Computed values

Within DFT (r2SCAN), Ba2FeIO6 (Fm-3m, #225) is found to have a cell volume per atom of 14.1 Å³/atom. Within DFT (r2SCAN), Ac2MgSi3O10 (P-1, #2) is found to have a net spin moment of 0.00 μ_B/atom. Within DFT (r2SCAN), CaGe (Cmcm) is found to have a density ρ of 3.80 g/cc, an energy relative to competing phases of -55 meV per atom, a cohesion energy of 3.74 eV per atom and a DOS at the Fermi level of 0.34 per eV per atom. Within DFT (r2SCAN), Y4PtTe3 (Pm-3m, #221) is found to have a highest magnetic moment on any atom of 0.15 Bohr magnetons, a magnetic polarization J of 0.07 T, an absolute DOS spin polarization at EF of 23 % and an energy change from FM to the most stable non-FM ordering of 12 meV per magnetic atom. Within DFT (r2SCAN), W2MoSe6 (P-62m, #189) is found to have a highest hole effective mass in any crystal direction of 2.98 m0, a VB1–VB2 splitting at the VBM of 0.00 eV, a minimum energy separation to the next conduction band for states near the CBM of 0.15 eV, a smallest separation ΔE_min to the next band for near-edge hole states of 0.00 eV and a larger of the average electron and hole effective masses of 1.04 m0. Within r²SCAN+rVV10, SrCaGa6 (I-4m2) is found to have a spin polarization of the current (negative for minority spin) of 0.0 %, an rms Fermi velocity of 6.75 10⁵ m/s, a smallest principal plasma frequency of 1.14 eV, a ρλ product of 26.0 10⁻¹⁶ Ω m², a product of bulk resistivity and mean free path along the most favourable axis of 18.1 10⁻¹⁶ Ω m² and a highest ρλ among the transport axes of 186.5 10⁻¹⁶ Ω m². RbZn2Cl5 (P31m) was studied in r²SCAN, for one domain at 0 K, where its magnitude of the longitudinal piezoelectric coefficient d33 along c equals 23.0 pC/N. TaNbO4Br2 (Amm2, #38) was studied in HSE06+D3, where its calculated Eg equals 2.11 eV. Within DD-r²SCANH with spin-orbit coupling, Li2Sn2O5 (C2/m) is found to have a DD-r2SCANH minimum direct gap minus fundamental gap of 0.00 eV. wurtzite AlP (P63mc) was studied in r²SCAN, static, by perturbation theory, where its static powder SHG coefficient equals 8.13 pm/V and its maximum static nonlinear optical coefficient d over all directions for parallel polarisations equals 15.95 pm/V. CdZnSi2As4 (I-4, #82) was studied in hybrid DFT (HSE06), where its calculated Eg equals 1.67 eV. Within r²SCAN, from the optical spectrum, LiBi2 (P4/mmm, #123) is found to have a ħω_p (Drude) of 9.65 eV. WTcRh2 (P4/mmm, #123) was studied in DFT (r2SCAN), where its density ρ equals 14.21 g/cc, its cohesion energy equals 6.46 eV per atom and its DOS at the Fermi level equals 0.61 per eV per atom. Within phonons alone in r²SCAN, at 300 K, NiHg4 (Im-3m, #229) is found to have an electronic mean free path ℓ at T = 300 K calculated with r²SCAN of 18.2 nm. Within r²SCAN+rVV10, RaAsS3 (R-3m, #166) is found to have a formation energy of -1.10 eV per atom. LiPt2Ga4 (R-3m) was studied in r²SCAN, from the optical spectrum, where its ħω_p (Drude) equals 7.84 eV.